Calculated properties

Crystal & Space group & Theory & Total DOS at the Fermi energy calculated with SOC [per eV per atom] \\
\hline
HfYSb & P4/nmm & r²SCAN+rVV10 & 0.78 \\